{"compound": "Ga7BN8", "space_group": "Cm", "method": "HSE06", "computed band gap [eV]": 3.43}
{"compound": "AgGaSnSe4", "space_group": "I-4", "method": "HSE06", "computed band gap [eV]": 1.84, "expt.": "AgGaSnSe4 (tetragonal): band gap 1.7 eV"}
{"compound": "NiAs-type NbS", "method": "r²SCAN+rVV10", "computed band gap [eV]": 0.00}
{"compound": "LaTaO4", "space_group": "Pbcm", "method": "r²SCAN", "computed band gap [eV]": 3.24}
{"compound": "BaSn2P2", "space_group": "R-3m", "method": "HSE06", "computed band gap [eV]": 0.17}
{"compound": "In8MoAs7S32", "space_group": "I-4", "method": "r²SCAN+rVV10", "computed band gap [eV]": 0.65}
{"compound": "HgCdTe2", "space_group": "P-4m2", "method": "HSE06", "computed band gap [eV]": 0.72}
{"compound": "alpha-P4S3", "method": "an optimally tuned hybrid", "computed band gap [eV]": 4.07}
{"compound": "PbTi2SnO6", "space_group": "Amm2", "method": "r²SCAN", "computed band gap [eV]": 1.59}
{"compound": "Ag8Mg16Al7SbTe32", "space_group": "I-42m", "method": "HSEsol", "computed band gap [eV]": 1.78}
{"compound": "LiCuGa2Se4", "space_group": "I-4", "method": "HSE06", "computed band gap [eV]": 2.11}
{"compound": "CuW23N48", "space_group": "C222", "method": "r²SCAN", "computed band gap [eV]": 0.00}
{"compound": "ZrRuTe", "space_group": "F-43m", "method": "r²SCAN", "computed band gap [eV]": 1.39}
{"compound": "PtSnS", "space_group": "Pca21", "method": "HSE06", "computed band gap [eV]": 1.02}
{"compound": "Hf5O2N5", "space_group": "C2/m", "method": "LDA", "computed band gap [eV]": 0.00}
{"compound": "Cd3Te2Se", "space_group": "Cc", "method": "DD-RSH-CAM with spin-orbit coupling", "computed band gap [eV]": 1.64}
{"compound": "NaGaTiO4", "space_group": "Pmmn", "method": "r²SCAN+U", "computed band gap [eV]": 3.40}
{"compound": "CdGaSbS", "space_group": "R3m", "method": "HSE06", "computed band gap [eV]": 0.91}
{"compound": "Na2SiP2", "space_group": "Ibam", "method": "DD-RSH-CAM", "computed band gap [eV]": 1.95}
{"compound": "Cr2GaC MAX phase", "system": "no spin", "method": "r²SCAN", "computed band gap [eV]": 0.00, "expt.": "Cr2GaC (Cr2AlC type, P63/mmc): band gap 0 eV (a metal, no gap)"}
{"compound": "MgCd16Be7O24", "space_group": "Pm", "method": "r²SCANh", "computed band gap [eV]": 1.96}
{"compound": "Zr7SnMo16O64", "space_group": "C2/m", "method": "HSE06", "computed band gap [eV]": 4.52}
{"compound": "Sc6WO12", "space_group": "R-3", "method": "HSE06", "computed band gap [eV]": 4.79}
{"compound": "Na2GeO3", "space_group": "Cmc21", "method": "HSE06", "computed band gap [eV]": 4.90}